- HgGa$_{2}$Po$_{4}$ in I$\bar{4}$2m: r2SCAN+SOC (remark: doubtful: it includes the strain energy of another functional's geometry) ΔH$_{f}$ -0.13 eV/atom
- epsilon-MoO$_{3}$, point defect Au$_{Mo}$, 1 in 8: r2SCAN+rVV10 unit-cell edge length a 3.824 Å, lattice parameter b 3.733 Å, lattice parameter c 7.083 Å, average distance from the dopant site to its 4 nearest neighbors 1.947 Å, ΔV$_{atom}$/V$_{atom}$ -0.571 %
- InAl$_{2}$As$_{2}$Sb in Pm, point defect Ti$_{In}$ (next to 3 As and 1 Sb), 1 in 4: hybrid DFT (HSE06) (remark: doubtful: it includes the strain energy of another functional's geometry) substitution energy E$_{sub}$ -0.14 eV
- YCoRuGe$_{2}$ (100) surface in I$\bar{4}$m2, 4.0 Å film: rMGGAC DOS near E$_{F}$ (about ±0.2 eV) 0.349 states/eV per atom, spin polarisation of the electronic states near the Fermi level -14.91 %
- tetragonal Pt$_{3}$Al in P4/mbm, vanadium at the platinum position (site 1 of 3), 1 in 24: PBEsol+DMFT (remark: doubtful: the cell's symmetry or starting geometry may have kept it from a lower structure) maximum dynamically screened moment of a d shell in the paramagnetic state 1.162 μB, maximum short-time (τ = 0) d-shell moment 2.064 μB
- orthorhombic CaTiO$_{3}$, point defect Lu$_{Ca}$, 1 in 8: DFT (LDA) (remark: doubtful: it includes the strain energy of another functional's geometry) substitution energy E$_{sub}$ -0.75 eV
- Sc$_{3}$Ga$_{3}$Al$_{2}$N$_{8}$ in P$\bar{4}$, neutral point defect Va$_{N}$ (next to 1 Al, 2 Ga and 1 Sc), 32-atom cell: DFT (r2SCAN) average outward displacement of the defect's nearest neighbors -0.037 Å, maximum host-atom displacement 0.139 Å
- Ba$_{3}$ScBi$_{2}$O$_{9}$ in P$\bar{3}$m1: DFT (r2SCAN) DOS near E$_{F}$ (about ±0.4 eV) 0.099 states/eV per atom